{"formula": "Ti4CrCu3", "sg": "P4/mmm", "xc": "r²SCAN", "magnetization M [μ_B/atom]": 0.33}
{"formula": "CrRu2", "sg": "No. 12", "case": "(001) biaxial strain, ε = -1.2%", "xc": "PET-OMat-S (machine-learned potential)", "atomic volume [Å3/atom]": 13.0}